Computed values

At the r2SCAN+rVV10 level, tetragonal (P42/nmc) HfO2 (clamped to the polar phase's (101) plane at -2% biaxial strain, in its own lowest orientation) shows a mean Bader charge of Hf of 2.73 e and a mean Bader charge of O of -1.37 e. At the r2SCAN+rVV10 level, antipolar Hf$_{0.5}$Zr$_{0.5}$O$_2$, orthorhombic, SG 61 (Pbca) (clamped to the polar phase's (111) plane at -2% biaxial strain, in its own lowest orientation, one quasi-random Hf16Zr16O64 cell) shows a mean Bader charge of Hf of 2.73 e, a mean Bader charge of Zr of 2.69 e and a mean Bader charge of O of -1.35 e.